Simulation summary

With RPBE//r2SCAN+rVV10, we obtain for the reaction Zr(Me2amd)2* + 2 F* → ZrF2(Me2amd)2(g) (Me2amd = N,N'-dimethylacetamidinate) at the added Zr atom (originally bonded to 6 F) on β-ZrF4(100) with one extra ZrF4 unit (1.54 nm² surface cell) (remark: not checked against measurements) a desorption energy (E_des) of the etch product of -0.07 eV.

With ωB97M-V/SMD//B3LYP-D4, we obtain for the aqueous cleavage of the In-O bond of InF2(H2O)-OIn(OH)2(H2O) (a cluster model of In2O3) by acid hydrolysis with H3O⁺ (3 further explicit waters, etchant at 1 mol/L, hydrolysis) (remark: this method missed its lab check; includes the metal's uptake of water; the metal may hold too few waters; forms with a further bridge, which can be much lower, were left out) a relative electronic energy of the pre-reactive complex (separated reactants set to zero) of -187.7 kJ mol⁻¹, an electronic energy change from isolated reactants to the transition state for indium–oxygen bond cleavage of -136.6 kJ mol⁻¹ and an electronic energy of the product complex relative to the isolated reactants of -144.6 kJ mol⁻¹.

With harmonic transition-state theory on r2SCAN+rVV10//rev-vdW-DF2, we obtain for the reaction RhCp(CO)2* + O* → Rh(cyclo[CCHCHCHCH])(CO)2* + OH* on Rh(111) (remark: the same calculation in rev-vdW-DF2 missed its lab check on barriers; a ligand is bound by another atom than usual; the slab's lower magnetic state isn't used) a log10 of the reverse reaction rate per site in s⁻¹ at unit coverages and 300 °C of -2.5.

With RPBE on r2SCAN+rVV10 geometries, we obtain for one Zn atom on free-standing graphene with a divacancy (remark: not checked against measurements) an energy barrier for passing through the monolayer from its lowest-energy site of 2.48 eV.